First-principles data

formula & case & functional & remark & site-to-site standard deviation of the initial-state Ta 4f binding energy shift [eV] \\
\hline
TaN(001)/a-HfO$_2$/TaN(001) (+4.8 O/nm²) & mean line of the regular Ta atoms inside the electrode in a stack & PBEsol on r2SCAN geometries & one small model of the interface; the stack has a lower, rebuilt form & 0.17 \\